We ran GGA-PBE on the (110) face of LaSO (Cmce) (10.9-Å-thick slab) and found that its ionization energy is 3.70 eV.
When the (001) face of ZnP2O6 (C2/c) (7.1-Å-thick slab) is calculated with GGA-PBE, the ionization energy is 6.82 eV.
We ran GGA-PBEsol on the (100) face of SnSiO4 (Pmn21) (5.9-Å-thick slab) and found that its ionization energy is 7.54 eV.
When the (100) face of Mg2Ti3O8 (C2/m) (14.6-Å-thick slab) is calculated with PBE+U, the ionization energy is 5.68 eV.
When a sheet of GaSBr (Pmmn) (1 layer) is calculated with r²SCAN, the ionization energy is 6.70 eV.
We ran r2SCAN+D4 on the (110) face of zincblende BeTe (5.9-Å-thick slab) and found that its ionization energy is 5.68 eV.
When the (100) face of CuNbO3 (C2/m) (5.1-Å-thick slab) is calculated with HSE, the ionization energy is 6.92 eV.
We ran LDA on the (010) face of SiO2 (Cc) (8.7-Å-thick slab) and found that its ionization energy is 6.86 eV. In experiments on SiO2 (amorphous), the ionisation energy is 9.4 eV.
When a sheet of Bi2Te3 (R-3m) (3 layers) is calculated with r2SCAN+rVV10, the ionization energy is 5.24 eV. Experiment gives Bi2Te3 (R-3m) an ionisation energy of 5.3 eV (photoemission threshold).
When the (110) face of CsCl-type CsH (Pm-3m) (8.2-Å-thick slab) is calculated with GGA-PBEsol, the ionization energy is 2.84 eV.
When the (11-20) face of GaAlN2 (P3m1) (7.9-Å-thick slab) is calculated with PBE0@PBE, the ionization energy is 6.95 eV.
We ran LDA on the (0001) face of β-Ge3N4 (P63/m) (7.7-Å-thick slab) and found that its ionization energy is 6.07 eV.
When the (010) face of In2GaSb3 (Imm2) (13.8-Å-thick slab) is calculated with GGA-PBE, the ionization energy is 4.43 eV.
We ran PBE0@PBE on the (100) face of TeSe5 (C2) (10.5-Å-thick slab) and found that its ionization energy is 6.44 eV.
We ran GGA-PBEsol on the (11-20) face of Na2PdC2 (P-3m1) (8.9-Å-thick slab) and found that its ionization energy is 3.73 eV.
We ran HSE on the (11-20) surface of GaAl2P3 (P3m1) (5.8 Å film) and found that its ionization energy is 6.08 eV.
When the (001) face of cubic ZrOS (11.4-Å-thick slab) is calculated with GGA-PBEsol, the ionization energy is 4.78 eV.
When the (11-20) face of InGaAlAs3 (P3m1) (6.2-Å-thick slab) is calculated with HSE, the ionization energy is 5.54 eV.
When the Cu_Zn defect in a sheet of MgZnCl4 (25% Cu doping) is calculated with GGA-PBE, the ionization energy is 7.20 eV.
When the (110) face of Pb2TeS (P4/mmm) (9.4-Å-thick slab) is calculated with HSE03, the ionization energy is 4.40 eV.
We ran PW91 on the (10-10) face of 4H-SiC (P63mc) (5.4 Å thick hydrogen-passivated film) and found that its ionization energy is 5.16 eV.
When the (11-20) face of CuPt-ordered GaAlAs2 (R3m) (4.1-Å-thick slab) is calculated with MS2, the ionization energy is 5.67 eV.
When the (101) face of Bi2O2Te (I4/mmm) (11.5-Å-thick slab) is calculated with GGA-PBEsol, the ionization energy is 4.02 eV.
We ran LDA on a sheet of HgGeBr3Cl3 (remark: doubtful) and found that its ionization energy is 7.14 eV.